Simulation summary

Within r2SCAN+rVV10 with HSE06 band edges, K<sub>Ag</sub> in K<sub>3</sub>Ag<sub>3</sub>As<sub>2</sub> (space group R-3m) (in the growth that favours it most) is found to have a formation energy (E<sub>F</sub> = E<sub>g</sub>/2) of 1.58 eV. Within r2SCAN+rVV10 with HSE06 band edges, Se<sub>i</sub> in BaGa<sub>2</sub>Se<sub>4</sub> (space group Cccm) (in the growth that favours it most) is found to have a formation energy (E<sub>F</sub> = E<sub>g</sub>/2) of 0.85 eV. Within r2SCAN with HSE06 band edges, Y<sub>Sr</sub> in double perovskite Sr<sub>2</sub>YSbO<sub>6</sub> (in the growth that favours it most) is found to have a formation energy (E<sub>F</sub> = E<sub>g</sub>/2) of 0.44 eV. Within r2SCAN with HSE06 band edges, Va<sub>Bi</sub> in half-Heusler ScNiBi (in the growth that favours it most) is found to have a formation energy (E<sub>F</sub> = E<sub>g</sub>/2) of 3.58 eV. Mg<sub>Li</sub> in LiMg<sub>2</sub>RuH<sub>7</sub> (space group P6<sub>3</sub>/mmc) (in equilibrium with the phases into which the crystal would decompose) was studied in r2SCAN with HSE06 band edges, where its formation energy (E<sub>F</sub> = E<sub>g</sub>/2) equals -0.87 eV. Within r2SCAN+rVV10 with HSE06 band edges, As<sub>S</sub> in AsSF (space group P2<sub>1</sub>/m) (in the growth that favours it most) is found to have a formation energy (E<sub>F</sub> = E<sub>g</sub>/2) of 1.14 eV. Within r2SCAN with HSE06 band edges, S<sub>i</sub> in 3R β-copper thiocyanate (in equilibrium with the phases into which the crystal would decompose) is found to have a formation energy (E<sub>F</sub> = E<sub>g</sub>/2) of 1.35 eV. Within r2SCAN+rVV10 with HSE06 band edges, I<sub>i</sub> in RbMgAsI<sub>6</sub> (space group P312) (in equilibrium with the phases into which the crystal would decompose) is found to have a formation energy (E<sub>F</sub> = E<sub>g</sub>/2) of 0.88 eV.